Calculated properties

[PET-MAD-S 1.6 (machine-learned potential)] NbWMo4 (Cmm2), (100) surface, 4.7 Å film: surface energy = 3.43 J/m²
[HSE06] BaMgF4 (Cmcm), (010) face, 7.2 Å thin film: surface energy = 0.27 J/m²
[HSE06] ZrInSeS (R3m), (11-20) face, 7.2 Å thin film (remark: doubtful: it includes the strain energy of another functional's geometry): surface energy = 0.55 J/m²
[r2SCAN] Pb4SnSe4Te (R-3m), (11-20) face, 4.3 Å thin film: surface energy = 0.20 J/m²
[HSE06] PdNi2 (P-3m1), (10-10) face, 9.0 Å thin film (remark: doubtful: it includes the strain energy of another functional's geometry): surface energy = 1.45 J/m²
[HISS] NbMo (Fd-3m), (001) face, 12.8 Å thin film (remark: doubtful: it includes the strain energy of another functional's geometry): surface energy = 3.51 J/m²
[PBEsol] MgPbSnSe3 (P3m1), (11-20) face, 8.3 Å thin film: surface energy = 0.36 J/m²
[r2SCAN] KFeMo2O8 (P-3m1), (10-10) face, 14.8 Å thin film: surface energy = 1.82 J/m²
[LDA] Ru4Ni (Immm), (001) face, 13.1 Å thin film (remark: doubtful: it includes the strain energy of another functional's geometry): surface energy = 3.22 J/m²
[PET-OMat-S (machine-learned potential)] LiAuC2 (P-6m2), (11-20) face, 13.1 Å thin film: surface energy = 0.19 J/m²
[HSEsol] AgSO4 (I-4), (100) face, 5.9 Å thin film (remark: doubtful: it includes the strain energy of another functional's geometry): surface energy = 0.17 J/m²
[MEAM (force field)] MnCo5 (P4/mmm), (110) surface, 10.3 Å film: surface energy = 2.00 J/m²